Computed values

| Crystal | Case | Functional | Remark | Cohesive energy per atom of the adsorbed cluster, including its bonding to the surface, vs. free atoms (positive = bound) [eV] |
|---|---|---|---|---|
| 6-atom Sn cluster adsorbed on Si(111) whose top Si atoms each carry one CH3 | lowest-energy isomer identified, without surface reaction | rev-vdW-DF2 | the same calculation in r2SCAN+rVV10 missed its lab check; the program warned about an electronic state | 2.73 |